{"compound": "rhombohedral Pt4S7Te", "space_group": "R3m", "method": "HSE06", "formation energy from the elements [eV atom⁻¹]": -0.45}